DFT results

formula, space group, system, theory, conduction band minimum below the vacuum level [eV]
tetragonal silver tetrabromomercurate, "I-42m, tetragonal", "(101) surface, d_slab = 16.1 Å", DFT-LDA, 5.41
monoclinic PdPtTe2Se2, "Pc, monoclinic", "(010) surface, d_slab = 6.5 Å", HSE, 4.69